Simulation summary

* amorphous In-Ga-Zn oxide (In:Ga:Zn = 3:2:1), O atom (bonded to 2 In and 1 Ga; 3.19 Å from the defect) at an O vacancy (charge +2; the missing O was bonded to 1 Ga and 3 Zn; nearest metals Zn at 2.4 Å, Zn at 2.5 Å, Zn at 2.6 Å, Ga at 2.7 Å and In at 3.1 Å): LAK on r²SCAN geometries (remark: such values missed their lab check; a learned potential made the glass) ¹⁷O quadrupole coupling C_Q (eQV_zz/h) 4.94 MHz
* amorphous mixed oxide of indium, gallium and zinc in the atomic proportions 2:1:2, Ga atom (bonded to 5 O; 3.99 Å from the defect) at an O vacancy holding one H (charge +1; as H on metal; the missing O was bonded to 1 In and 3 Zn; nearest metals Zn at 1.9 Å, Zn at 2.3 Å, Zn at 2.5 Å, In at 2.8 Å and Zn at 3.8 Å): r2SCAN meta-GGA (remark: such values missed their lab check; a learned potential made the glass; the sign means little, as η is near 1) ⁷¹Ga C_Q 16.0 MHz, EFG asymmetry parameter η 0.91